Compound; Space group; Theory; Remark; Energy of mixing from In2Si2O7 and In2Ge2O7 in the Fd-3m structure [meV/atom]
In₄SiGe₃O₁₄; #166; PBEsol; doubtful: the cell and its end members may not have kept one structure; -0.650